a test of r2SCAN+U's magnetic order (no splitting calculated) gives Ni4(PO4)3 (No. 122) (remark: not an altermagnet) a mean altermagnetic splitting in HSE06 of 0.000 eV.

r2SCAN+rVV10 predicts that the (100) CsNa3P4O12·4H2O surface (No. 44) has a surface energy of 0.42 J/m².

r2SCAN gives Sb3AsTe3 (No. 160) a volume of 31.5 Å³ per atom.

r2SCAN+rVV10 gives K2V3Te6 (No. 12) (remark: the magnetic order is undecided) a net moment of 0.48 μB per atom.

r2SCAN+rVV10 gives SiAs4Te7 (No. 164) a density of 6.17 g/cm³, an energy above competing phases of 73 meV/atom and a cohesive energy of 2.84 eV/atom.

r2SCAN+rVV10 predicts that 1T-VS2 (P-3m1) has an exfoliation energy of 23.7 meV/Å².

r2SCAN predicts that the (20-21) surface of Sc4SiN3 (P63/mmc) has a surface energy of 1.85 J/m².

GW (G0W0 from r2SCAN) predicts that Cs2HgSiTe4 (I-42m) has a theoretical band gap of 2.18 eV.